Cu2Co5Ru (space group P-6m2, no. 187) by PBEsol => formation energy 0.14 eV/atom
IrLu6O12 (space group R-3, no. 148) by r²SCAN+D3(BJ) => formation energy -3.27 eV/atom
CuFeSb (space group P4/nmm) by PBEsol => formation energy 0.02 eV/atom
Ba3Ca3AsP5 (space group R3) by r²SCAN+rVV10 (remark: doubtful: it includes the strain energy of another functional's geometry) => formation energy -1.25 eV/atom
NiPt2 (space group I4_1/amd, no. 141) by vdW-DF-C09 (remark: doubtful: it includes the strain energy of another functional's geometry) => formation energy -0.03 eV/atom
RbCs3Br4F4 (space group Amm2, no. 38) by PBEsol => formation energy -1.90 eV/atom
Hf2ZrVMn2Si4 (space group Cm) by PET-OMat-S (machine-learned potential) => formation energy -0.63 eV/atom
Ba3IrO7 (space group P4/mbm) by SevenNet-0 (machine-learned potential) => formation energy -1.80 eV/atom